Computed values

When BaSrMgB2S6 (Cm, no. 8) is calculated with r2SCAN, the lattice constant a is 11.30 Å, the lattice constant b is 6.404 Å, the lattice constant c is 7.578 Å, the density is 3.190 g/cm³, the mean distance to the nearest neighbour is 2.119 Å and the β of the conventional cell is 118.4 °. We ran LDA on Pd3TeSe5 (P3m1, no. 156) (remark: doubtful: it includes the strain energy of another functional's geometry) and found that its formation energy is -0.32 eV per atom.